DFT results

rev-vdW-DF2 run on rhombohedral CuAlPBr (R3m), two-dimensional structure, 2 layers (remark: doubtful) finished: work function = 4.66 eV
GGA-PBEsol run on monoclinic Y2TaNbO8 (P2), neutral Nb-on-Y antisite (site 2 of 2), 24-atom cell finished: net spin moment of the cell = 2 μB, largest spin moment on one atom = 0.697 μB
GGA-PBE run on tetragonal Ba2Sb(100) slab (I4/mmm), 5.3 Å film finished: mean distance to the nearest neighbour = 3.483 Å, distance between the film's outermost nuclei = 4.979 Å, shortest distance between two atoms = 3.435 Å
HSE06@PBE run on orthorhombic MgF2 (Imma), Mg-site Bi, 1 in 8 finished: calculated widest gap near the Fermi level = 4.887 eV, calculated gap between filled and empty levels = 1.918 eV, net spin moment of the cell = 1 μB, largest spin moment on one atom = 0.320 μB; vs experiment: undoped MgF2 (P42/mnm): band gap = 12.2 eV
LAK run on rhombohedral GaAlP2(11-20) slab (R3m), 11.7 Å film finished: electron affinity = 4.12 eV
DFT-LDA run on Ni5PtSi3 (Amm2) (remark: doubtful: it includes the strain energy of another functional's geometry) finished: formation energy = -0.59 eV/atom
GGA-PBEsol run on monoclinic Ge3Si3N8 (Pm), Si-site Sb (site 3 of 3), 1 in 6 finished: lattice constant a = 8.051 Å, lattice constant b = 3.070 Å, lattice constant c = 7.881 Å, mean distance from the doped site to its 4 nearest neighbours = 2.055 Å, change in volume per atom = 3.940 %
RPBE+D3 run on Na3Cl2I (P-3m1), Te substituting for I, under +2.4% of biaxial strain in the (0001) plane (on the ordered crystal's own axes), 1 in 4 finished: calculated widest gap near the Fermi level = 2.397 eV, calculated gap between filled and empty levels = 0.000 eV
r2SCAN meta-GGA run on B1 HfN(001) slab, 9.0 Å film finished: work function = 2.15 eV; vs experiment: HfN (Fm-3m): work function = 3.7 eV
AM05 run on orthorhombic ZrTiSi2 (Pmn21) (remark: doubtful: it includes the strain energy of another functional's geometry) finished: formation energy = -0.94 eV/atom
MS2 run on tetragonal Ti2Nb2CN3 (I4/mmm) (remark: doubtful: it includes the strain energy of another functional's geometry) finished: formation energy = -1.29 eV/atom
PET-OMAD-S (machine-learned potential) run on monoclinic Li2Ag5 (C2/m) (remark: without LO-TO splitting) finished: highest zone-center phonon frequency = 364 cm-1
DFT-LDA run on niccolite (NiAs) finished: density of states within about 0.4 eV of the Fermi level = 0.572 states/eV per atom
GGA-PBEsol run on rhombohedral AlIn3S6 (R3), Al-site Pb, 1 in 4 (remark: doubtful: the moment doesn't fit the electron count, so bands are partly filled on this k-mesh) finished: calculated widest gap near the Fermi level = 0.444 eV, calculated gap between filled and empty levels = 0.000 eV
PBEsol+D3 run on Hg2Sb2Se5S, two-dimensional structure (remark: doubtful: it includes the strain energy of another functional's geometry) finished: energy of mixing from HgSbS3 and HgSbSe3 as such sheets = 1.552 meV/atom
SevenNet-l3i5 (machine-learned potential) run on Pb4SO3, two-dimensional structure (remark: doubtful: the cell and its end members may not have kept one structure) finished: energy of mixing from PbO and PbS as such sheets = 100.7 meV/atom